Computed values

With r²SCAN on HSE06 geometries, we obtain for Nb on Si's site in α-quartz SiO2 [P3221] (charge 0, spin 1/2, about C2 symmetry, nucleus: Nb with 4 O at 1.89 to 1.90 Å, part of the defect and with the most spin) (remark: transition-metal guests' couplings missed their lab check; the orbital term is left out, and may be large; in a test radical the isotropic part was over 25% off the all-electron value) an axial ⁹³Nb hyperfine coupling b (A∥ = a + 2b) of 65.2 MHz.